Computed values

DD-r2SCAN run on m-hafnia, complex of Sr replacing Hf and N replacing O, in its lowest form at each charge (remark: not checked against measurements) finished: charge-state +2 relaxation volume, Fermi level pinned to the valence band edge = 11.7 Å³, relaxation volume ΔV_rel of the +2 charge state, Fermi energy at the conduction band edge = 14.2 Å³
LAK on r2SCAN geometries run on amorphous InGaZnO_x (In/Ga/Zn molar ratio 1/2/1), O atom (bonded to 1 In, 2 Ga and 1 Zn at 1.88 to 2.46 Å), defect-free, quenched sample 5 (remark: such values missed their lab check; a learned potential made the glass) finished: C_Q (e²qQ/h) of ¹⁷O = -2.09 MHz
r2SCAN+rVV10//rev-vdW-DF2 run on CH3CH2C(O)CHCCCH adsorbed on Ir(100) (remark: the same calculation in rev-vdW-DF2 missed its lab check) finished: formation energy E_f with respect to gaseous CH4, H2O and H2 = 6.54 eV
PBE0-D3(BJ)//ωB97X-D3(BJ) run on gas-phase abstraction by O from Ir(N,N'-dimethylacetamidinate)(CO)2, giving Ir(CH3NC(CH3)NCH2)(CO)2 + OH, Me-amd: N,N'-dimethylacetamidinate (remark: the same calculation in ωB97M-V missed its lab check on activation energies) finished: Δ‡H at 298 K (triplet PES, referenced to separated reactants) = -65.9 kJ mol⁻¹
HSE06 run on ZrO2 in the tetragonal P42/nmc structure with La replacing 6.25% of the cations and Cl replacing 3.12% of the anions, stress-free, one quasi-random Zr30La2O62Cl2 cell (remark: not checked against measurements; the tetragonal cell is distorted, and is tetragonal only on average) finished: shortest axis of the pseudocubic unit cell = 5.154 Å, intermediate edge length of the pseudocubic cell = 5.201 Å, longest pseudocubic lattice constant = 5.276 Å
HSE06 run on cubic magnesia (MgO) (No. 225), complex of Sc replacing Mg and Ga replacing Mg, charge +1, spin 1/2, about C2v symmetry, nucleus: Mg with 6 O at 2.02 to 2.15 Å, 4.38 Å from the atom with the most spin, mean of 2 alike (remark: this charge is never the stable one) finished: magnesium-25 quadrupole coupling constant eQV_zz/h = -5.63 MHz, electric field gradient asymmetry parameter = 0.22, atomic spin population (Voronoi partitioning) = 0.009 electrons, integrated s spin density inside the atomic PAW sphere = 0.003 electrons, l = 1 component of the spin population in the atom's PAW sphere = 0.002 electrons, d-projected spin magnetization within the atom's PAW sphere = 0.001 electrons
r2SCAN ΔSCF run on a-In-Ga-O (cation ratio In:Ga = 1:5), Ga atom (neighbours O at 1.87, 1.91, 1.91 and 1.95 Å; H at 1.74 Å; nearest metal Ga at 2.76 Å; 1.74 Å from the defect) at an O vacancy with two H 4.2 and 7.2 Å away (charge +2; as one H on metal and a hydroxyl; the missing O was bonded to 3 Ga; the metals nearest to the vacant site are Ga at 1.9 Å, Ga at 2.2 Å, Ga at 2.3 Å, Ga at 3.0 Å and Ga at 3.0 Å) (remark: not checked against measurements; a learned potential made the glass; without the cell's charged background, about 0.2 eV higher per unit of positive charge) finished: ΔEB(Ga 2p) with respect to the pristine-film Ga average = 0.07 eV
PBEsol + non-self-consistent spin-orbit coupling on rescaled r2SCAN geometries run on RhSi (Pnma), free-standing 0.79 nm diameter [100] nanowire, 20 atoms per repeat, as Rh10Si10, 300 K, current along the wire (remark: not checked against measurements; partly reconstructed from the ideal cut) finished: ballistic conductance at E − EF = -0.2 eV = 1.65 G₀, ballistic conductance at E − EF = -0.1 eV = 1.55 G₀, ballistic conductance at E − EF = +0.1 eV = 1.63 G₀, ballistic conductance at E − EF = +0.2 eV = 2.00 G₀
optB88-vdW//rev-vdW-DF2 run on Rh(CH3C(O)CHC(CH2)O)(acac)2 adsorbed on Rh(111) precovered with 23.5 B per nm², 1.57 nm² cell, acac: acetylacetonate (remark: the same calculation in rev-vdW-DF2 missed its lab check on clean surfaces; the surface itself rearranges; the layer rearranges into a lower form than its reference; the search may have missed a lower arrangement of the layer) finished: ΔΔE_ads vs. clean surface (positive = weaker binding) = -0.97 eV
B3LYP-D4/C-PCM with no outer waters run on aqueous [Ce(CH4N2O)(H2O)7]³⁺ ion, dodecahedral, doublet, ligand bound by 1 carbonyl O; ligand, in any protonation state: urea finished: O–H distance for the bond involving the most positive hydrogen atom = 0.971 Å, zero-point energy correction = 602.2 kJ mol⁻¹, CN_Ce = 8
PBEsol on HSE06 geometries run on theta-aluminum oxide, complex of Si replacing Al and N replacing O, charge +1, spin 1/2, on the Al site with 4 O at a mean 1.77 Å and the O site with 3 Al at a mean 1.79 Å, about C1 symmetry, nucleus: Al with 5 O at 1.87 to 2.00 Å and 1 N at 1.97 Å, 1.97 Å from the atom with the most spin finished: ²⁷Al quadrupolar coupling constant = 3.86 MHz, atomic spin population (Voronoi partitioning) = -0.003 electrons
r2SCAN ΔSCF on r2SCAN+rVV10 geometries run on bare β-Ga2O3 (010) surface, surface Ga atom (bonded to 3 O, and to Br of the adsorbate; 0.1 Å below the adsorbate-free surface's top heavy atom; Ga-O 1.81 to 1.87 Å, Ga-adsorbate Br 2.41 Å) beside reacted HBr (split into Br (on Ga) and H (on O)), coverage 0.73 per nm² (remark: its lab check passed, but had no case like this; the surface is metastable, as it has a lower form; its calibration, in a metal, may not carry over; other products may be lower) finished: EB(Ga 2p3/2) (adsorbate-free surface E_vac = 0, calibrated to one experimental line) = 1124.02 eV